First-principles data

near-interface Si vacancy in SiO$_{2}$/Si(111), 7.8 Å into the Si from interface 2, at a site bonded to 4 Si by HISS (remark: one site in one model; the same calculation in HSE06 missed its lab check) → thermodynamic charge-state transition energy (+2/+1) from the top of the silicon valence band 0.06 eV
(-111)-oriented monoclinic ZrO$_{2}$ with a bare surface, band of the Hf-O stretch of O bonded to Hf and two Zr (mixed with the skeletal bend at Zr bonded to seven O; one mode per cell) at the reacting site after the step HfCl4 → HfCl3* + Cl*, 1.3 nm² cell by GGA-PBEsol (remark: not checked against measurements; the product may have lower forms) → IR intensity per cell with the field normal to the surface 100 km/mol
clean Al(111) single-crystal surface, ordered monolayer of the carboxylic acid C7HF5O2 (R-COOH → RCOO* + ½ H2, R = pentafluorophenyl), 2.9 molecules per nm², 1 per cell by BEEF-vdW on rev-vdW-DF2 geometries (remark: not checked against measurements) → substrate workfunction (WF) before SAM deposition 4.26 eV
aqueous-phase scission of the silicon–germanium bond in SiH$_{2}$(OH)-Ge(SiH$_{3}$)$_{3}$ (a molecular model for SiGe) by the F⁻ ion, 3 further explicit waters, etchant at 1 mol/L, associative path by LC-ωPBE-D3(BJ)/SMD//B3LYP-D4 (remark: this method missed its lab check) → free energy of the pre-reaction complex with respect to the isolated reactants at 25 °C 23.1 kJ mol⁻¹, activation free energy from the separated reactants to the first transition state (Si–F bond formation) at 25 °C 42.5 kJ mol⁻¹, ΔG of the second intermediate vs. separated reactants (bond broken, new group bound to the center, 25 °C) 21.8 kJ mol⁻¹, relative Gibbs energy of the third transition state (hydrogen transfer, 25 °C, separated reactants = 0) 38.0 kJ mol⁻¹, free energy of the product complex with respect to the isolated reactants at 25 °C -23.5 kJ mol⁻¹
amorphous gallium-zinc oxide (1:2 Ga:Zn), O atom (bonded to 1 Ga and 3 Zn; 2.93 Å from the defect) at an O vacancy (charge +2; the missing O was bonded to 2 Ga and 2 Zn; nearest metals Zn at 2.1 Å, Ga at 2.2 Å, Ga at 2.5 Å, Zn at 2.6 Å and Zn at 3.1 Å) by LAK on r2SCAN geometries (remark: such values missed their lab check; a learned potential made the glass; includes a lasting rearrangement of the glass) → ¹⁷O quadrupole coupling C_Q (eQV_zz/h) -2.72 MHz
beta-Ga$_{2}$O$_{3}$ in C2/m, No. 12, Al–Be defect pair (Al$_\text{Ga}$–Be$_\text{Ga}$), charge +1, spin 1, on the Ga site with 4 O at a mean 1.84 Å and the Ga site with 6 O at a mean 2.00 Å, about C1 symmetry, nucleus: Be with 4 O at 1.59 to 1.80 Å, part of the defect, 1.8 Å from the atom with the most spin by HSE → p-orbital spin population in the atom's PAW sphere -0.012 electrons
α-quartz SiO2 in P3221, C on Si's site next to interstitial Na, in its lowest form at each charge by HSE (remark: the pair may not be bound; the supercell may bias an open shell's anisotropy; not checked against measurements) → lowest eigenvalue of the elastic dipole tensor in charge state +2, with the Fermi level at the VBM (positive for lattice expansion) -7.3 eV, intermediate principal value of the elastic dipole tensor (positive = expansive) for charge state +2, Fermi level at the VBM -3.8 eV, maximum principal elastic dipole, charge +2, E$_{F}$ − E$_{VBM}$ = 0 (positive for expansion) 8.4 eV
reaction Al(CH3CH(CH2)CH3)3Cl* + ZrCl3* → Al(CH3CH(CH2)CH3)2Cl* + Zr(CH3CH(CH2)CH3)Cl3* on Al-terminated D023-ZrAl3(110) by harmonic transition-state theory on rev-vdW-DF2 (remark: this method missed its lab check on barriers) → log10 of the forward rate coefficient in s⁻¹ per surface site at 200 °C, for unit coverages of the reactants 4.9, log10 of the forward rate coefficient in s⁻¹ per surface site at 300 °C, for unit coverages of the reactants 6.1, log10 of the forward rate coefficient in s⁻¹ per surface site at 400 °C, for unit coverages of the reactants 7.0, log10 of the reverse rate coefficient in s⁻¹ per surface site at 300 °C, for unit coverages of the reacting species -1.1
A-type La$_{2}$O$_{3}$, C replacing La, net spin 1 μB at charge -2 and 2 μB at charge -3, in a metastable form at charge -3 by HISS (remark: it has rearranged away from the named sites; one charge is never the lowest (negative U); the same atoms are lower as another defect) → mass-weighted lattice relaxation ΔQ between the -2 and -3 charge states 3.34 amu^½ Å, largest atom displacement on changing charge state, -2/-3 0.34 Å
w-AlN, Zr–Zr defect pair (Zr$_\text{Al}$–Zr$_\text{Al}$), charge -1, spin 1/2, about Cs symmetry, nucleus: Al with 4 N at 1.88 to 1.90 Å, 5.4 Å from the atom with the most spin, mean of 2 alike by DD-PBE0 on HSE06 geometries → e²qQ/h of ²⁷Al 1.75 MHz, site spin magnetisation (Voronoi-cell integration) 0.002 electrons
CH3CH(CH3)NH2 adsorbed on Al/Cu-terminated θ-CuAl2(101) by r2SCAN+rVV10//rev-vdW-DF2 (remark: the same calculation in rev-vdW-DF2 missed its lab check on binding energies) → Gibbs adsorption energy within the harmonic approximation at 200 °C and 10 Pa -0.06 eV, Gibbs adsorption energy within the harmonic approximation at 300 °C and 10 Pa 0.19 eV, Gibbs adsorption energy within the harmonic approximation at 400 °C and 10 Pa 0.44 eV
reaction Ru(cymene)(chd)* → Ru(cyclo[C(CH(CH3)2)CHCHC(CH2)CHCH])(chd)* + H* on Ru(0001) precovered with 5.0 O per nm², 1.59 nm² cell, chd: 1,3-cyclohexadiene, cymene: p-cymene by harmonic transition-state theory on r2SCAN+rVV10//rev-vdW-DF2 (remark: the same calculation in rev-vdW-DF2 missed its lab check on clean surfaces' barriers; may be too fast, as any rise to the separated fragments isn't counted) → decadic logarithm of the forward rate coefficient in s⁻¹ at 200 °C 10.8, decadic logarithm of the forward rate coefficient in s⁻¹ at 300 °C 11.1, decadic logarithm of the forward rate coefficient in s⁻¹ at 400 °C 11.3
diamond cubic Si in Fd-3m, Au on Si's site next to interstitial Cr, charge +1, spin 1, about C3v symmetry, nucleus: Si with 4 Si at 2.35 to 2.36 Å, 8.21 Å from the atom with the most spin, mean of 3 alike by PBEsol on HSE06 geometries (remark: may be spin-contaminated; the isotropic part lacks core polarization) → isotropic part of the ²⁹Si hyperfine tensor 4.37 MHz, ²⁹Si anisotropic hyperfine parameter b (with A∥ = a + 2b) 1.33 MHz
gas-phase dissociative electron attachment e⁻ + La(NMe2)3 → La(NMe2)2 + NMe2⁻ by B2GP-PLYP-D3(BJ)//ωB97X-D3(BJ) (remark: not checked against measurements) → thermochemical threshold E$_{th}$(0 K) 2.96 eV
3R-MoS$_{2}$ in R3m, No. 160, Pt replacing Mo by r2SCAN+rVV10 with HSE06 band edges → ZPL position for electron capture by a center of charge 0 0.76 eV, d$_{FC}$ (electron capture, initial charge state 0) 0.06 eV, PL FWHM (300 K, electron capture, initial charge 0) 0.13 eV
bare GaAs(110) surface, surface Ga atom (bonded to 3 As, and to F of the adsorbate; 0.2 Å below the adsorbate-free surface's top heavy atom) beside reacted XeF2 (split into Xe (with no bond to the surface), F (on Ga) and F (on As)), coverage 0.74 per nm² by HSE06 ΔSCF on r2SCAN+rVV10 geometries (remark: its lab check passed, but had no case like this; other products may be lower) → binding energy offset of the gallium 2p3/2 photoemission peak from the substrate's own peak -0.01 eV
bromellite (BeO), Mg–vacancy defect pair (Mg$_\text{Be}$–Vac$_\text{Be}$), in the lowest form on its migration path by HSE (remark: a rival form or path lies close; not checked against measurements) → lowest eigenvalue of the elastic dipole tensor in charge state -2, with the Fermi level at the VBM (positive for lattice expansion) 10.0 eV, intermediate principal value of the elastic dipole tensor (positive = expansive) for charge state -2, Fermi level at the VBM 24.9 eV, maximum principal elastic dipole, charge -2, E$_{F}$ − E$_{VBM}$ = 0 (positive for expansion) 25.0 eV
amorphous phase of In-Ga-Zn-O with 2:3:1 cation stoichiometry, O atom (neighbours Ga at 1.84 Å (which has 4 O), In at 2.06 Å (6 O), Zn at 2.07 Å (5 O)), defect-free, quenched sample 5, rearranged to a lower form, 1 eV broadening, energy scale calibrated to ZnO's measured peak by r2SCAN with half a core hole (remark: such values missed their lab check; a learned potential made the glass) → photon energy at which the O K-edge absorption cross section first reaches 0.25 Mb 531.80 eV, O K-edge XAS centroid (528–548 eV) 539.01 eV, O K-edge XANES peak energy (peak 1 of 4) 534.2 eV, O K-edge XAS peak position (peak 2 of 4) 537.5 eV, energy of the 3rd of 4 peaks in the O K-edge XAS spectrum 544.3 eV, oxygen K-edge absorption peak energy (4th of 4 peaks) 546.5 eV
amorphous phase of In-Ga-Zn-O with 5:1:3 cation stoichiometry, O atom (neighbours Zn at 1.99 Å (which has 4 O), In at 2.21 Å (5 O), In at 2.26 Å (6 O), In at 2.35 Å (6 O)), defect-free, quenched sample 6, 1 eV broadening, energy scale calibrated to ZnO's measured peak by r2SCAN with a full core hole (remark: such values missed their lab check; a learned potential made the glass) → photon energy at which the O K-edge absorption cross section first reaches 0.25 Mb 531.38 eV, O K-edge XAS centroid (528–548 eV) 537.93 eV, O K-edge XANES peak energy (peak 1 of 3) 532.9 eV, O K-edge XAS peak position (peak 2 of 3) 536.9 eV, energy of the 3rd of 3 peaks in the O K-edge XAS spectrum 543.8 eV
B3 AlAs, Si–Si defect pair (Si$_\text{Al}$–Si$_\text{Al}$), charge 0, Cs symmetry, local vibrational mode: the 3rd highest of 6 found about its light atoms, mostly of atoms other than the defect's Si and Si, in a phonon gap by PBEsol at r2SCAN's lattice (remark: its lab check passed, but had no case like this; the defect has a further local mode, which wasn't calculated) → harmonic wavenumber for a supercell of 64 lattice sites with single-k-point sampling 315 cm^-1
atomic H adsorbed on Si-terminated tetragonal WSi2(112) precovered with 7.2 H per nm², 1.24 nm² cell by RPBE//rev-vdW-DF2 (remark: the same calculation in rev-vdW-DF2 missed its lab check on clean surfaces; the layer rearranges into a higher form than its reference, and a lower one may exist) → formation energy referenced to gas-phase H$_{2}$ -0.24 eV, change in adsorption energy relative to the clean surface (positive = weaker binding) 0.28 eV
lone Al adatom at a square-microfaceted A step on Ti(0001) by transition-state theory on RPBE with PBEsol's prefactor (remark: the same calculation in r2SCAN+rVV10 missed its lab check on barriers; the prefactor is assumed, and may be tenfold off) → k$_{ex}$,down per path (T = 25 °C) 2.7e+07 s⁻¹, k$_{ex}$,down per path (T = 100 °C) 3e+08 s⁻¹, k$_{ex}$,down per path (T = 250 °C) 4.6e+09 s⁻¹, k$_{ex}$,down per path (T = 400 °C) 2.1e+10 s⁻¹
amorphous indium-zinc oxide (1:1 In:Zn), O atom (of a hydroxyl; neighbours Zn at 2.07 Å (which has 4 O), Zn at 2.07 Å (4 O), Zn at 2.07 Å (4 O); H at 0.987 Å; 0.99 Å from the defect) at interstitial H (charge +1; as a hydroxyl; nearest metals Zn at 2.3 Å, Zn at 2.3 Å, Zn at 2.6 Å, Zn at 2.9 Å and In at 3.0 Å) by r²SCAN (remark: such values missed their lab check; a learned potential made the glass; the sign means little, as η is near 1) → ¹⁷O quadrupole coupling C_Q (eQV_zz/h) 5.16 MHz, EFG asymmetry parameter η 0.96
atomic Rh adsorbed on Si-terminated MnP-type RhSi(011) (axes b < a < c) precovered with 2.5 Cl per nm², 1.58 nm² cell by r2SCAN+rVV10//rev-vdW-DF2 (remark: the same calculation in rev-vdW-DF2 missed its lab check on clean surfaces) → formation energy with solid elemental Rh as reference 0.66 eV, change in adsorption energy relative to the clean surface (positive = weaker binding) -0.11 eV
ferroelectric Bi$_{2}$O$_{9}$SrTa$_{2}$, N replacing O, on the 8b site with 1 Ta neighbours at a mean 1.89 Å by r²SCAN → shortest N–O separation, defect charge +5 1.23 Å, displacement of N from the lattice site in charge state +5 0.41 Å, shortest N–O separation, defect charge +3 1.23 Å, displacement of N from the lattice site in charge state +3 0.31 Å
(60-61) twin grain boundary in WC-structure TaN by RPBE (remark: not checked against measurements; a lower structure may exist) → grain boundary formation energy 2.088 J/m2
bixbyite Dy$_{2}$O$_{3}$, Ru interstitial defect by r²SCAN (remark: the spin is unsure; a lower state may be missing) → number of unpaired electrons (q = +5) 3, number of unpaired electrons (q = +4) 2, number of unpaired electrons (q = +3) 1, number of unpaired electrons (q = +2) 0.0, number of unpaired electrons (q = +1) 1, number of unpaired electrons (q = 0) 2
Bi diffusion along the coincidence interface of Cu(111) with bcc Ta(110), matched at 14:10 surface cells, rotated by 10.2°, Ta strained by 3.1% and -2.7% by GGA-PBEsol (remark: the same calculation in r2SCAN missed its lab check; an idealized interface) → diffusion activation energy along [-101], including any defect formation 1.58 eV, diffusion activation energy along [1-21], including any defect formation 1.58 eV, activation energy in the easiest direction minus the bulk value 0.02 eV, Q$_{gb}$,min − Q$_{bulk}$ + E$_{seg}$ -0.57 eV
reaction Al(CH3CH(CH2)CH3)3(g) + 1/4 [CuCl]4(g) → Cu(s) + Al(CH3CH(CH2)CH3)2Cl(g) + CH3C(CH2)CH3(g) + 1/2 H2(g) by CCSD(T) with measured sublimation enthalpies → ΔH$_{rxn}$(298 K) -0.37 eV
N-terminated rock-salt TaN(111) / C54 TiSi2(001) junction, listed from the bottom up, matched at 7:3 surface cells, strained by up to 0.3%, each crystal's close-packed rows turned from the last one's by 18°, with a the shortest axis and c the longest by r²SCAN (remark: an idealized interface; a layer is distorted or partly rebuilt) → interlayer spacing (between the lower TaN and the upper TiSi2) 1.34 Å, minimum interatomic distance d$_{min}$(Ta–Si) from the lower TaN slab to the upper TiSi$_{2}$ slab 2.57 Å
cleavage of the Si–Ge bond by aqueous NH$_{2}$O⁻ in the SiH$_{3}$-GeH$_{3}$ cluster model of SiGe, 3 further explicit waters, etchant at 1 mol/L, associative path by r2SCAN-D4/SMD//B3LYP-D4 (remark: this method missed its lab check; the change with temperature is unreliable; ωB97M-V's barriers for Ge and SiGe are far above those from measured etch rates) → log10(k$_{Eyring}$/s⁻¹) per bond at 80 °C with 1 mol/L etchant 5.4
bare NiAl(110), ordered monolayer of the thiol C12H10S (R-SH → RS* + ½ H2, R = biphenyl-4-yl), 3.46 molecules per nm², 2 per cell by rev-vdW-DF2 (remark: this kind of calculation missed its lab check; such tilts were far too large) → average tail tilt angle from the surface normal 44.5 degrees